{"compound": "BaLa5Ga3", "space_group": "I4/mmm", "method": "r2SCAN", "remark": "the magnetic order is undecided", "net moment [μB per atom]": 0.05}
{"compound": "monoclinic Zn₃TeS₂", "space_group": "Cc", "method": "r2SCAN", "net moment [μB per atom]": 0.00}